Calculated properties

trigonal Mg$_2$HgZnS$_4$ (P3m1, trigonal) | DFT-PBEsol (remark: without LO-TO splitting) | top zone-centre optical mode 377 cm-1
MgZnCdO3 (P1) | MACE-MPA-0 (machine-learned potential) | heat of formation -1.81 eV atom⁻¹